DFT results

fcc Rh(111) leads across roughly 10 Å of liquid-quenched Ta₃SiN₂, minimum energy among 3 small samples, stack listed from the bottom, parallel close-packed rows, electrodes aligned with each other; LAK + Landauer transport (remark: the same calculation in r2SCAN missed its lab check on sharp joins of pure metals; a learned potential made the glass); area-normalized resistance 3.38 fΩ m²; mean electron reflection probability 88.4 %; Landauer G/A 0.2611 ×10¹⁵ S/m²
(2 -1 2)/(3 -7 14) asymmetric GB (θ = 39°) of MoSi₂ (C11b); LAK + Landauer transport (remark: the same calculation in r2SCAN missed its lab check on pure metals' clean boundaries; a lower structure may exist; a form of nearly equal energy has another resistance; sensitive to the cell, as the crystal has few channels); area-normalized resistance 24.2 fΩ m²; 1 − T̄ for electrons incident from the (2 -1 2) grain (T̄ = mean transmission probability) 72.9 %; 1 − T̄ for electrons incident from the (3 -7 14) grain (T̄ = mean transmission probability) 74.6 %; Landauer G/A 0.03042 ×10¹⁵ S/m²
Σ33 (441)[1-10] symmetric tilt grain boundary in bcc W; r²SCAN + Landauer transport (remark: this method missed its lab check; may not be converged); area-normalized resistance 1.50 fΩ m²; mean electron reflection probability 55.1 %; Landauer G/A 0.3664 ×10¹⁵ S/m²
bcc W(110) / Ir2Si-terminated MnP-type IrSi(101) junction, listed bottom to top, 15:4 surface-cell match, strain ≤ 2.4%, close-packed rows parallel; PBEsol+SOC + Landauer transport (remark: the same calculation in r2SCAN missed its lab check on sharp joins of pure metals; an idealized interface; may not be converged; a lower structure may exist); area-normalized resistance 4.80 fΩ m²; R̄ (incident from bottom W) 82.1 %; R̄ for electrons incident from the upper IrSi 45.0 %; Landauer G/A 0.1323 ×10¹⁵ S/m²